BiGaO3 (Pm) by r2SCAN -> theoretical band gap 2.61 eV
CaSiN2 (P2_12_12_1) by HSE06 -> theoretical band gap 5.36 eV; vs observed: CaSiN2 (orthorhombic, Pbca): optical gap = 4.16 eV (powder, diffuse reflection spectrum)
ZrNb2WO4(AsO4)4 (Pm) by TASK -> theoretical band gap 3.49 eV
VCoGe (F-43m) by HSE06 -> theoretical band gap 1.61 eV